Calculated properties

calcium hafnium oxide (Ca₂Hf₃O₈) [C2/m, no. 12] / DFT (r2SCAN) / energy of formation -3.7 eV/atom
SnWO5 [C2], Bi substituting for Sn, 1 in 4 / GAM (remark: doubtful) / net spin moment of the cell 0.483 μB / largest spin moment on one atom 0.120 μB